Simulation summary

- amorphous In-Ga-Zn oxide (In:Ga:Zn = 2:3:1), O atom (bonded to 1 In, 1 Ga and 1 Zn; 3.02 Å from the defect) at an O vacancy (charge +2; the missing O was bonded to 2 In, 1 Ga and 1 Zn; nearest metals In at 2.3 Å, Zn at 2.3 Å, In at 2.9 Å, Ga at 2.9 Å and Ga at 3.4 Å): r2SCAN (remark: such values missed their lab check; a learned potential made the glass) ¹⁷O quadrupole coupling constant (C_Q) 4.48 MHz, asymmetry parameter of the nuclear quadrupole interaction 0.29
- amorphous InGaZnO$_4$ (a-InGaZnO$_4$), O atom (bonded to 2 In and 1 Ga; 3.67 Å from the defect) at interstitial H (charge -1; as a hydroxyl; nearest metals Ga at 2.6 Å, Ga at 2.7 Å, In at 2.9 Å, Ga at 3.0 Å and Ga at 3.4 Å): HSE06 on r2SCAN geometries (remark: such values missed their lab check; a learned potential made the glass; metals trap two of the electrons, and in HSE06 such forms are almost never as stable as charge +1; includes a lasting rearrangement of the glass) ¹⁷O quadrupole coupling constant (C_Q) 5.34 MHz
- amorphous Ga$_2$O$_3$ (a-Ga$_2$O$_3$), O atom (bonded to 3 Ga; 3.71 Å from the defect) at interstitial H (charge -1; as a hydroxyl; nearest metals Ga at 2.4 Å, Ga at 2.4 Å, Ga at 2.6 Å, Ga at 2.6 Å and Ga at 2.6 Å): LAK on r2SCAN geometries (remark: such values missed their lab check; a learned potential made the glass; metals trap two of the electrons; includes a lasting rearrangement of the glass) ¹⁷O quadrupole coupling constant (C_Q) 5.03 MHz
- a-InGaZnO (In:Ga:Zn = 3:2:1), O atom (bonded to 3 In and 1 Ga; 2.99 Å from the defect) (the higher in coupling of 2 such) at an O vacancy (charge 0; the missing O was bonded to 3 In and 1 Ga; nearest metals In at 1.9 Å, In at 2.1 Å, In at 2.4 Å, Ga at 2.4 Å and Ga at 3.7 Å): r2SCAN (remark: such values missed their lab check; a learned potential made the glass; it may ionize in a larger cell) ¹⁷O quadrupole coupling constant (C_Q) 2.82 MHz, asymmetry parameter of the nuclear quadrupole interaction 0.33
- amorphous gallium-zinc oxide (1:1 Ga:Zn), O atom (bonded to 2 Ga and 1 Zn; 3.19 Å from the defect) at an O vacancy holding one H (charge -1; as H on metal; the missing O was bonded to 2 Ga and 1 Zn; nearest metals Ga at 1.9 Å, Zn at 2.1 Å, Ga at 2.6 Å, Zn at 3.0 Å and Zn at 3.1 Å): HSE06 on r2SCAN geometries (remark: such values missed their lab check; a learned potential made the glass; metals trap two of the electrons) ¹⁷O quadrupole coupling constant (C_Q) 4.79 MHz
- amorphous gallium-zinc oxide (2:1 Ga:Zn), O atom (bonded to 1 Ga and 2 Zn; 3.91 Å from the defect) at an O vacancy holding one H (charge +1; as H on metal; the missing O was bonded to 2 Ga and 1 Zn; nearest metals Ga at 1.7 Å, Zn at 3.0 Å, Ga at 3.0 Å, Ga at 3.2 Å and Ga at 3.5 Å): r2SCAN (remark: such values missed their lab check; a learned potential made the glass; includes a lasting rearrangement of the glass; the sign means little, as η is near 1) ¹⁷O quadrupole coupling constant (C_Q) 3.94 MHz, asymmetry parameter of the nuclear quadrupole interaction 0.95
- amorphous indium-gallium oxide (1:2 In:Ga), O atom (bonded to 2 In and 2 Ga at 1.93 to 2.32 Å) (the lower in coupling of 2 such), defect-free, quenched sample 4: r2SCAN with semicore states (remark: such values missed their lab check; a learned potential made the glass) ¹⁷O quadrupole coupling constant (C_Q) 1.99 MHz
- amorphous indium-zinc oxide (5:1 In:Zn), O atom (bonded to 4 In; 2.97 Å from the defect) at interstitial H (charge -1; as a hydroxyl; nearest metals Zn at 2.3 Å, Zn at 2.6 Å, In at 2.7 Å, In at 2.7 Å and In at 3.0 Å): LAK on r2SCAN geometries (remark: such values missed their lab check; a learned potential made the glass; it may ionize in a larger cell; metals trap two of the electrons, and in HSE06 such forms are almost never as stable as charge +1; includes a lasting rearrangement of the glass; the sign means little, as η is near 1) ¹⁷O quadrupole coupling constant (C_Q) 2.31 MHz
- a-InGaZnO (In:Ga:Zn = 1:1:2), O atom (bonded to 2 In, 1 Ga and 1 Zn; 3.41 Å from the defect) at interstitial H (charge -1; as a hydroxyl; nearest metals Zn at 2.4 Å, Zn at 2.5 Å, Zn at 2.6 Å, Zn at 2.7 Å and In at 2.8 Å): LAK on r2SCAN geometries (remark: such values missed their lab check; a learned potential made the glass; it may ionize in a larger cell; metals trap two of the electrons, and in HSE06 such forms are almost never as stable as charge +1) ¹⁷O quadrupole coupling constant (C_Q) 3.42 MHz
- amorphous In-Ga oxide (In:Ga = 1:1), O atom (bonded to 4 In at 2.07 to 2.25 Å), defect-free, quenched sample 8: LAK on r2SCAN geometries (remark: such values missed their lab check; a learned potential made the glass; the sign means little, as η is near 1) ¹⁷O quadrupole coupling constant (C_Q) 2.39 MHz
- amorphous gallium-zinc oxide (1:2 Ga:Zn), O atom (bonded to 1 Ga and 3 Zn at 1.88 to 2.09 Å), defect-free, quenched sample 6: r2SCAN with semicore states (remark: such values missed their lab check; a learned potential made the glass) ¹⁷O quadrupole coupling constant (C_Q) 1.59 MHz
- amorphous indium-gallium oxide (2:1 In:Ga), O atom (bonded to 1 In and 2 Ga; 3.04 Å from the defect) at interstitial H (charge -1; as H on metal; nearest metals In at 1.9 Å, In at 1.9 Å, Ga at 2.3 Å, In at 3.2 Å and Ga at 3.3 Å): HSE06 on r2SCAN geometries (remark: such values missed their lab check; a learned potential made the glass; usually not the lowest form at this charge) ¹⁷O quadrupole coupling constant (C_Q) 3.52 MHz
- a-InGaZnO (In:Ga:Zn = 1:4:1), O atom (bonded to 3 Ga; 2.73 Å from the defect) at an O vacancy (charge 0; the missing O was bonded to 3 Ga; nearest metals Ga at 1.4 Å, Ga at 1.7 Å, Ga at 2.0 Å, Ga at 3.3 Å and Ga at 3.7 Å): HSE06 on r2SCAN geometries (remark: such values missed their lab check; a learned potential made the glass; includes a lasting rearrangement of the glass) ¹⁷O quadrupole coupling constant (C_Q) 7.17 MHz
- amorphous In-Ga-Zn oxide (In:Ga:Zn = 1:2:1), O atom (bonded to 2 In, 1 Ga and 1 Zn at 1.92 to 2.18 Å), defect-free, quenched sample 7: LAK on r2SCAN geometries (remark: such values missed their lab check; a learned potential made the glass; the sign means little, as η is near 1) ¹⁷O quadrupole coupling constant (C_Q) -1.65 MHz
- amorphous In-Ga-Zn oxide (In:Ga:Zn = 2:1:3), O atom (bonded to 3 In and 1 Zn; 2.49 Å from the defect) at interstitial H (charge +1; as a hydroxyl; nearest metals Zn at 2.4 Å, In at 2.5 Å, Zn at 2.7 Å, In at 2.7 Å and Ga at 3.0 Å): LAK on r2SCAN geometries (remark: such values missed their lab check; a learned potential made the glass; includes a lasting rearrangement of the glass) ¹⁷O quadrupole coupling constant (C_Q) 2.63 MHz
- amorphous In-Ga-Zn oxide (In:Ga:Zn = 4:1:1), O atom (bonded to 2 In and 1 Zn at 1.98 to 2.13 Å), defect-free, quenched sample 5: r2SCAN with semicore states (remark: such values missed their lab check; a learned potential made the glass) ¹⁷O quadrupole coupling constant (C_Q) 2.98 MHz
- amorphous indium-gallium oxide (3:1 In:Ga), O atom (bonded to 2 In and 1 Ga; 2.73 Å from the defect) at two interstitial H from a split H2 (charge 0; as one H on metal and a hydroxyl; the metals nearest to either H are In at 1.9 Å, In at 2.4 Å, Ga at 2.4 Å, In at 2.5 Å and In at 2.9 Å): HSE06 on r2SCAN geometries (remark: such values missed their lab check; a learned potential made the glass) ¹⁷O quadrupole coupling constant (C_Q) 4.94 MHz
- amorphous indium-zinc oxide (2:1 In:Zn), O atom (bonded to 2 In and 2 Zn; 3.14 Å from the defect) at an O vacancy holding one H (charge +1; as H on metal; the missing O was bonded to 4 In; nearest metals In at 1.9 Å, In at 2.1 Å, In at 2.4 Å, In at 2.6 Å and In at 3.3 Å): LAK on r2SCAN geometries (remark: such values missed their lab check; a learned potential made the glass) ¹⁷O quadrupole coupling constant (C_Q) 2.16 MHz
- a-InGaZnO (In:Ga:Zn = 3:1:1), O atom (bonded to 3 In and 1 Ga; 3.98 Å from the defect) at interstitial H (charge -1; as H on metal; nearest metals In at 1.9 Å, In at 2.2 Å, Ga at 2.8 Å, Zn at 2.9 Å and In at 2.9 Å): LAK on r2SCAN geometries (remark: such values missed their lab check; a learned potential made the glass; usually not the lowest form at this charge) ¹⁷O quadrupole coupling constant (C_Q) -1.47 MHz
- amorphous indium-zinc oxide (1:1 In:Zn), O atom (bonded to 1 In and 2 Zn; 3.68 Å from the defect) at interstitial H (charge +1; as a hydroxyl; nearest metals Zn at 2.5 Å, Zn at 2.6 Å, Zn at 2.6 Å, In at 2.6 Å and In at 2.8 Å): r2SCAN (remark: such values missed their lab check; a learned potential made the glass; the sign means little, as η is near 1) ¹⁷O quadrupole coupling constant (C_Q) 4.14 MHz, asymmetry parameter of the nuclear quadrupole interaction 0.92
- amorphous In$_2$O$_3$ (a-In$_2$O$_3$), O atom (bonded to 4 In; 2.76 Å from the defect) at interstitial H (charge -1; as a hydroxyl; nearest metals In at 2.4 Å, In at 2.5 Å, In at 2.7 Å, In at 2.9 Å and In at 2.9 Å): LAK on r2SCAN geometries (remark: such values missed their lab check; a learned potential made the glass; it may ionize in a larger cell; metals trap two of the electrons, and in HSE06 such forms are almost never as stable as charge +1; includes a lasting rearrangement of the glass) ¹⁷O quadrupole coupling constant (C_Q) -1.23 MHz
- a-InGaZnO (In:Ga:Zn = 1:3:6), O atom (bonded to 2 Ga and 1 Zn; 2.92 Å from the defect) at an O vacancy (charge 0; the missing O was bonded to 1 Ga and 3 Zn; nearest metals Zn at 1.4 Å, Ga at 1.6 Å, Zn at 2.4 Å, Zn at 2.6 Å and Zn at 3.3 Å): HSE06 on r2SCAN geometries (remark: such values missed their lab check; a learned potential made the glass; includes a lasting rearrangement of the glass) ¹⁷O quadrupole coupling constant (C_Q) 5.90 MHz
- amorphous indium-gallium oxide (1:5 In:Ga), O atom (bonded to 3 Ga; 3.16 Å from the defect) at an O vacancy holding one H (charge +1; as H on metal; the missing O was bonded to 4 Ga; nearest metals Ga at 1.9 Å, Ga at 2.2 Å, Ga at 2.3 Å, Ga at 2.5 Å and Ga at 3.3 Å): r2SCAN (remark: such values missed their lab check; a learned potential made the glass) ¹⁷O quadrupole coupling constant (C_Q) 4.32 MHz, asymmetry parameter of the nuclear quadrupole interaction 0.53